When Ni4SiGe3 [Pm, no. 6] (-2.4% biaxial strain in the (100) plane) is calculated with PET-OMAD-S (machine-learned potential), the energy relative to the unstrained structure is 7.282 meV per atom and the ⟨σ_∥⟩ (tension positive) is -3.940 GPa.
We ran BLYP+D3(BJ) on Na4H3F [P4/mmm, no. 123] (+2.25% shear strain between [110] and [001]) and found that its energy relative to the unstrained structure is 0.510 meV per atom and its τ is 0.595 GPa.
We ran PET-MAD-S 1.6 (machine-learned potential) on Ga6N5P [P3m1, no. 156] (+1% biaxial strain in the (0001) plane) and found that its energy relative to the unstrained structure is 2.536 meV per atom and its ⟨σ_∥⟩ (tension positive) is 3.171 GPa.
When Na4SnS4 [P-42_1c, no. 114] (+2% uniaxial strain along [110], other dimensions held) is calculated with PET-OMAD-S (machine-learned potential), the energy relative to the unstrained structure is 1.100 meV per atom and the stress along the uniaxial loading direction (positive for tension) is 0.724 GPa.
We ran SevenNet-l3i5 (machine-learned potential) on In2GaAl3As6 [Cm, no. 8] (+2% biaxial strain in the (010) plane, other dimensions held) and found that its energy relative to the unstrained structure is 8.433 meV per atom and its ⟨σ_∥⟩ (tension positive) is 2.540 GPa.
We ran MACE-MPA-0 (machine-learned potential) on BaCaTi2O6 [P4mm] (-1% uniaxial strain along [110]) and found that its energy relative to the unstrained structure is 0.718 meV per atom and its stress along the uniaxial loading direction (positive for tension) is -1.751 GPa.
We ran rigid-ion Morse (force field) on Sn2GeSiO8 [P2/m, no. 10] (-2% biaxial strain in the (001) plane) and found that its energy relative to the unstrained structure is 10.81 meV per atom and its ⟨σ_∥⟩ (tension positive) is -8.506 GPa.
When brookite TiO2 [Pbca] (-1.5% uniaxial strain along [010]) is calculated with rigid-ion Morse (force field), the energy relative to the unstrained structure is 1.885 meV per atom and the stress along the uniaxial loading direction (positive for tension) is -3.713 GPa.
We ran rev-vdW-DF2+U on TiHf2O6 [C222, no. 21] (+3.6% shear strain between [100] and [010]) (remark: doubtful: it includes the strain energy of another functional's geometry) and found that its energy relative to the unstrained structure is 1.331 meV per atom.
When benitoite-type BaTiSi3O9 (+1% biaxial strain in the (10-10) plane) is calculated with PET-OMat-S (machine-learned potential), the energy relative to the unstrained structure is 1.788 meV per atom and the ⟨σ_∥⟩ (tension positive) is 2.055 GPa.
We ran PET-OMAD-S (machine-learned potential) on Co2NiSi6 [P-3m1] (-1% biaxial strain in the (0001) plane) and found that its energy relative to the unstrained structure is 2.636 meV per atom and its ⟨σ_∥⟩ (tension positive) is -3.363 GPa.
We ran PET-OMAD-S+D3(BJ) (machine-learned potential) on Ga3P2As [Imm2, no. 44] (-1.2% uniaxial strain along [001]) and found that its energy relative to the unstrained structure is 0.683 meV per atom and its stress along the uniaxial loading direction (positive for tension) is -0.885 GPa.
We ran EAM (force field) on AuAg3 [Pmmn, no. 59] (-2.4% uniaxial strain along [010]) and found that its energy relative to the unstrained structure is 4.265 meV per atom and its stress along the uniaxial loading direction (positive for tension) is -3.397 GPa.
We ran EAM (force field) on TiTa [Cmmm, no. 65] (+1% biaxial strain in the (010) plane, other dimensions held) and found that its energy relative to the unstrained structure is 3.411 meV per atom and its ⟨σ_∥⟩ (tension positive) is 2.967 GPa.
We ran PET-OMat-S (machine-learned potential) on GaAl2N3 [P3m1, no. 156] (+1.5% biaxial strain in the (10-10) plane, other dimensions held) and found that its energy relative to the unstrained structure is 6.805 meV per atom and its ⟨σ_∥⟩ (tension positive) is 6.437 GPa.
When GaAlP2 [R3m, no. 160] (+2.4% shear strain between [0001] and [1-100]) is calculated with GFN1-xTB (tight binding), the energy relative to the unstrained structure is 1.245 meV per atom and the τ is 0.717 GPa.
We ran PBEsol on Ru3WO8 [R-3, no. 148] (+2.4% biaxial strain in the (0001) plane, other dimensions held) (remark: doubtful) and found that its energy relative to the unstrained structure is 22.09 meV per atom.
When Li2CdZnP2 [R3m] (-3% uniaxial strain along [1-100]) is calculated with PET-OMat-S (machine-learned potential), the energy relative to the unstrained structure is 5.348 meV per atom and the stress along the uniaxial loading direction (positive for tension) is -3.325 GPa.
We ran PBE+D3(BJ) on rock-salt AgCl (+1.5% biaxial strain in the (110) plane) and found that its energy relative to the unstrained structure is 1.101 meV per atom and its ⟨σ_∥⟩ (tension positive) is 0.554 GPa.
When Al2NP [P3m1, no. 156] (+1.5% biaxial strain in the (0001) plane, other dimensions held) is calculated with SevenNet-l3i5 (machine-learned potential), the energy relative to the unstrained structure is 4.779 meV per atom and the ⟨σ_∥⟩ (tension positive) is 3.318 GPa.
When SrCaTi2O6 [I-42m, no. 121] (+1% uniaxial strain along [110], other dimensions held) is calculated with PBE, the energy relative to the unstrained structure is 0.664 meV per atom and the stress along the uniaxial loading direction (positive for tension) is 2.492 GPa.
When ScIn3O6 [P-3m1, no. 164] (+0.8% uniaxial strain along [11-20]) is calculated with SevenNet-0+D3(BJ) (machine-learned potential), the energy relative to the unstrained structure is 0.302 meV per atom and the stress along the uniaxial loading direction (positive for tension) is 0.900 GPa.
When stishovite (SiO2) [P4_2/mnm, no. 136] (+2.4% uniaxial strain along [110], other dimensions held) is calculated with non-SCC DFTB (tight binding), the energy relative to the unstrained structure is 8.837 meV per atom and the stress along the uniaxial loading direction (positive for tension) is 15.16 GPa.
We ran PET-OMAD-S (machine-learned potential) on ZrTi2FeNi2 [P21/m] (+2% biaxial strain in the (001) plane) and found that its energy relative to the unstrained structure is 7.025 meV per atom and its ⟨σ_∥⟩ (tension positive) is 3.869 GPa.